Simulation summary

compound & case & theory & remark & activation energy for diffusion Q_d [eV] \\
\hline
an extra F atom in amorphous Ti42Si8N50 & in one cell, at the highest saddle of the easiest endless path, with nearby atoms Ti 2.01, Ti 2.03, Ti 2.07, N 2.30, Ti 2.49 Å away, without zero-point energy & PBEsol on rescaled r²SCAN geometries & not checked against measurements; a most stable site has a host atom moved to another place, and a lower one may have been missed; for H in metallic glasses such barriers are mostly above the measured ones; a learned potential made the glass & 2.51 \\
additional O atom in a-W2C & in one cell, at the highest saddle of the easiest endless path, with nearby atoms W 1.95, W 1.99, W 2.07, W 2.38, W 2.47 Å away, without zero-point energy & PBEsol on rescaled r²SCAN geometries & not checked against measurements; for H in metallic glasses such barriers are mostly above the measured ones; a learned potential made the glass & 2.76 \\
an extra S atom in amorphous TaN & in one cell, at the highest saddle of the easiest endless path, with nearby atoms N 1.65, Ta 2.42, Ta 2.59, Ta 2.60, Ta 2.67, Ta 2.86, Ta 3.05, Ta 3.07 Å away, without zero-point energy & RPBE on rescaled r²SCAN geometries & not checked against measurements; the glass itself settled at a saddle, which makes this unsure; a most stable site has a host atom moved to another place, and a lower one may have been missed; for H in metallic glasses such barriers are mostly above the measured ones; a learned potential made the glass & 4.15 \\
an extra He atom in amorphous Ta2N & in one cell, at the highest saddle of the easiest endless path, with nearby atoms Ta 1.82, Ta 2.05, Ta 2.19 Å away, without zero-point energy & DFT (r2SCAN) & not checked against measurements; a most stable site has a host atom moved to another place, and a lower one may have been missed; one hop may have a higher saddle; for H in metallic glasses such barriers are mostly above the measured ones; a learned potential made the glass & 2.81 \\
additional O atom in a-Ta36Si14N50 & one model cell, saddle point controlling the easiest unbounded migration path, neighbouring Si (1.67 Å) and Ta (2.02, 2.08 Å), no ZPE & PBEsol on rescaled r²SCAN geometries & not checked against measurements; a most stable site has a host atom moved to another place, and a lower one may have been missed; one hop may have a higher saddle; the chain of hops may not join up in DFT; for H in metallic glasses such barriers are mostly above the measured ones; a learned potential made the glass & 2.31 \\
additional He atom in a-WSi2 & in one cell, at the highest saddle of the easiest endless path, with nearby atoms W 1.81, Si 2.23, W 2.38 Å away, without zero-point energy & DFT (r2SCAN) & not checked against measurements; a most stable site has a host atom moved to another place, and a lower one may have been missed; for H in metallic glasses such barriers are mostly above the measured ones; a learned potential made the glass & 2.51 \\
additional S atom in a-Ti35Al15N50 & one simulation cell, top saddle of the lowest-energy percolating diffusion path, with N at 1.69 Å and Ti at 2.28, 2.31, 2.40 Å, ZPE neglected & DFT (r2SCAN) & not checked against measurements; a most stable site has a host atom moved to another place, and a lower one may have been missed; an unconverged hop may be higher; for H in metallic glasses such barriers are mostly above the measured ones; a learned potential made the glass & 4.85 \\
additional O atom in a-W39Si23N38 & in one cell, at the highest saddle of the easiest endless path, with nearby atoms Si 1.70, Si 1.76, Si 1.83, W 2.42 Å away, without zero-point energy & RPBE on rescaled r²SCAN geometries & not checked against measurements; a site's energy may be too low, if the glass itself settled; a cell of the glass isn't fully settled; the settled glass's own saddles weren't calculated, which makes the barrier unsure; a most stable site has a host atom moved to another place, and a lower one may have been missed; a lower path may have been missed; for H in metallic glasses such barriers are mostly above the measured ones; a learned potential made the glass & 3.48 \\
additional N atom in a-Ta50N32O18 & one simulation box, energy maximum along the lowest-barrier percolating route, surrounded by Ta at 2.01, 2.02 and 2.10 Å, before zero-point correction & RPBE on rescaled r²SCAN geometries & not checked against measurements; a cell of the glass isn't fully settled; the settled glass's own saddles weren't calculated, which makes the barrier unsure; a most stable site has a host atom moved to another place, and a lower one may have been missed; exchange with the host's own atoms wasn't searched, and may be easier; for H in metallic glasses such barriers are mostly above the measured ones; a learned potential made the glass & 2.33 \\
additional Cl atom in a-Al60Ti40 & averaged over structural models, ZPE neglected & DFT (r2SCAN) & not checked against measurements; a site's energy may be too low, if the glass itself settled; a most stable site has a host atom moved to another place, and a lower one may have been missed; the glass itself settled at a site, which makes this unsure; the chain of hops may not join up in DFT; for H in metallic glasses such barriers are mostly above the measured ones; a learned potential made the glass & 2.13 \\
an extra C atom in amorphous Ta50N32O18 & mean over cells, without zero-point energy & PBEsol on rescaled r²SCAN geometries & not checked against measurements; a most stable site has a host atom moved to another place, and a lower one may have been missed; a cell of the glass isn't fully settled; the settled glass's own saddles weren't calculated, which makes the barrier unsure; leaves out a cell with no converged saddle; for H in metallic glasses such barriers are mostly above the measured ones; a learned potential made the glass & 3.66 \\
additional F atom in a-Ta36Si14N50 & in one cell, at the highest saddle of the easiest endless path, with nearby atoms Ta 2.05, Si 2.09, Ta 2.09, N 2.27, N 2.31, Ta 2.55 Å away, without zero-point energy & PBEsol on rescaled r²SCAN geometries & not checked against measurements; a most stable site has a host atom moved to another place, and a lower one may have been missed; for H in metallic glasses such barriers are mostly above the measured ones; a learned potential made the glass & 2.91 \\